Computed values

DFT-HSE06 run on hexagonal gallium nitride, Zn_Ga-Mn_Ga, charge -1, spin 2, about Cs symmetry, nucleus: Ga with 4 N at 1.95 Å, 3.2 Å from the atom with the most spin, mean of 2 alike (remark: the isotropic part lacks core polarization) finished: isotropic hyperfine parameter a(⁶⁹Ga) = 8.83 MHz, b(⁶⁹Ga) (axial hf term, A∥ = a + 2b) = 0.68 MHz